DFT results

| compound | symmetry | case | functional | remark | result |
|---|---|---|---|---|---|
| AlN(10-10), with one NH2 on each top Al and one H on each top N | - | band of the antisymmetric N-H stretch of weakly hydrogen-bonded NH2 bonded to Al (6 modes per cell), 0.9 nm² cell | r2SCAN+rVV10 | - | intensity-weighted mean harmonic frequency 3553 1/cm; ν̃_harm with H replaced by ²H 2611 1/cm |
| amorphous SiO₂ after drying (1.4 free OH/nm², with strained, exposed Si) | - | band of the O-H stretch of OH bonded to Si (one mode per cell) at the reacting site before the step O-H* + HfCl4 → O-HfCl3* + HCl, 1.5 nm² cell | r2SCAN+rVV10 | such values missed their lab check in r2SCAN+rVV10; one small patch, and a learned potential made the glass | ν̃_harm 3845 1/cm; anharmonic vibrational frequency in the Morse approximation 3660 1/cm; ν̃_harm with H replaced by ²H 2800 1/cm |
| β-gallium sesquioxide | C2/m | vacancy-nitrogen pair (v_Ga–N_O), charge +3, at a 4-fold site of Ga and a 3-fold site of O, C1 but nearly Cs symmetry, local vibrational mode: the highest of 3 | DFT (r2SCAN) | its lab check passed, but had no case like this; the defect's name may not fit its relaxed structure | ν_harm 1056 1/cm; harmonic vibrational frequency with the defect's ¹⁴N replaced by ¹⁵N 1030 1/cm |
| otherwise H-terminated Si(001)-2×1 | - | band of the Si-H stretch of SiH bonded to two Si (one mode per cell) at the reacting site after the step Cl* + H* → HCl(g) (with both atoms from the first of two neighbouring top atoms that aren't dimerised (SiH-Cl and SiH-H); each site atom also has an outer H), 2.4 nm² cell | DFT (PBEsol) | the product may have lower forms | ν̃_harm 2091 1/cm |
| gaseous AsHF⁻ | - | singlet, anion of: fluorohydridoarsenic | ωB97X-D3(BJ) | - | harmonic normal-mode frequency no. 1 of 3 counted from the lowest 535 1/cm; harmonic normal-mode frequency no. 2 of 3 counted from the lowest 785 1/cm; harmonic normal-mode frequency no. 3 of 3 counted from the lowest 2098 1/cm |
| gaseous MoSCl2⁺ | - | doublet, cation of: dichlorosulfidomolybdenum | ωB97X-D3(BJ) | - | harmonic normal-mode frequency no. 1 of 6 counted from the lowest 84 1/cm; harmonic normal-mode frequency no. 2 of 6 counted from the lowest 141 1/cm; harmonic normal-mode frequency no. 3 of 6 counted from the lowest 173 1/cm; harmonic normal-mode frequency no. 4 of 6 counted from the lowest 469 1/cm; harmonic normal-mode frequency no. 5 of 6 counted from the lowest 520 1/cm; harmonic normal-mode frequency no. 6 of 6 counted from the lowest 665 1/cm |
| monoclinic HfO2 | P21/c | N on O's site, charge +4, at a 3-fold site of O, C1 symmetry, local vibrational mode: the highest of 2 | HSE06 at r2SCAN's lattice | its lab check passed, but had no case like this | ν_harm 1189 1/cm |
| wurtzite gallium mononitride | P6₃mc | phosphorus-calcium pair (P_N–Ca_Ga), charge +1, C1 symmetry, local vibrational mode: the highest of 3, in a phonon gap | PBEsol at r2SCAN's lattice | its lab check passed, but had no case like this | ν_harm 481 1/cm |
| gaseous PtBr3 | - | name: platinum tribromide | ωB97X-D3(BJ) | - | harmonic normal-mode frequency no. 1 of 6 counted from the lowest 17 1/cm; harmonic normal-mode frequency no. 2 of 6 counted from the lowest 75 1/cm; harmonic normal-mode frequency no. 3 of 6 counted from the lowest 97 1/cm; harmonic normal-mode frequency no. 4 of 6 counted from the lowest 260 1/cm; harmonic normal-mode frequency no. 5 of 6 counted from the lowest 293 1/cm; harmonic normal-mode frequency no. 6 of 6 counted from the lowest 309 1/cm |
| gaseous PF2Cl⁻ | - | doublet, anion of: chlorodifluorophosphine | ωB97X-D3(BJ) | - | harmonic normal-mode frequency no. 1 of 6 counted from the lowest 89 1/cm; harmonic normal-mode frequency no. 2 of 6 counted from the lowest 146 1/cm; harmonic normal-mode frequency no. 3 of 6 counted from the lowest 190 1/cm; harmonic normal-mode frequency no. 4 of 6 counted from the lowest 381 1/cm; harmonic normal-mode frequency no. 5 of 6 counted from the lowest 610 1/cm; harmonic normal-mode frequency no. 6 of 6 counted from the lowest 806 1/cm |
| beta-Si3N4 | P63/m | Ge on Si's site next to Si on N's site, charge +3, Cs symmetry, local vibrational mode: the 2nd highest of 4, mostly of atoms other than the defect's Si, in a phonon gap | HSE06 at r2SCAN's lattice | its lab check passed, but had no case like this | ν_harm 797 1/cm |
| hydroxylated MgO(111), with 13.1 bridging OH per nm² | - | gain peak (mostly the umbrella of CH3 bonded to Si) in the infrared difference spectrum (after less before, reacting groups only, field normal to the surface, 20 cm-1 line width) of the step O-H* + SiMe3(NMe2) → O-SiMe3* + HNMe2, 0.9 nm² cell | r2SCAN+rVV10 | such values missed their lab check in r2SCAN+rVV10; the product may have lower forms | ν̃_harm 1260 1/cm |